{"compound": "orthorhombic CrSnF7 (110) surface", "space_group": "C2221", "method": "r2SCAN meta-GGA", "CO adsorption energy E_ads from the exchange-correlation functional used in this trial [eV]": -0.92, "intramolecular bond distance in adsorbed CO [angstrom]": 1.118}
{"compound": "orthorhombic RhSnF7 (121) surface", "space_group": "Imma", "system": "slab: large", "method": "r2SCAN meta-GGA", "CO adsorption energy E_ads from the exchange-correlation functional used in this trial [eV]": -2.55}
{"compound": "tetragonal LiMg4RhF12 (100) surface", "space_group": "I41md", "method": "r2SCAN meta-GGA", "CO adsorption energy E_ads from the exchange-correlation functional used in this trial [eV]": -0.63, "intramolecular bond distance in adsorbed CO [angstrom]": 1.119}
{"compound": "CoTiO3", "space_group": "R-3", "system": "(0001) surface", "method": "r2SCAN meta-GGA", "CO adsorption energy E_ads from the exchange-correlation functional used in this trial [eV]": -1.18, "H2O adsorption energy E_ads from the exchange-correlation functional used in this trial [eV]": -0.92, "relative adsorption energy ΔΔE_ads(CO − H2O) from the density functional employed in this trial [eV]": -0.27}
{"compound": "tetragonal Mg2NiF6 (110) surface", "space_group": "P42/mnm", "method": "r2SCAN meta-GGA", "CO adsorption energy E_ads from the exchange-correlation functional used in this trial [eV]": -0.87, "intramolecular bond distance in adsorbed CO [angstrom]": 1.121}
{"compound": "monoclinic CuAlF4", "space_group": "P21/c", "method": "r2SCAN meta-GGA", "remark": "−1.56 eV on another face", "CO adsorption energy E_ads from the exchange-correlation functional used in this trial [eV]": -1.35}
{"compound": "BiSnTe3", "space_group": "R3m", "system": "(0001) surface", "method": "r2SCAN+rVV10", "CO adsorption energy E_ads from the exchange-correlation functional used in this trial [eV]": -0.10, "COOH adsorption energy E_ads from the exchange-correlation functional used in this trial [eV]": 0.01, "relative adsorption energy ΔΔE_ads(CO − COOH) from the density functional employed in this trial [eV]": -0.11}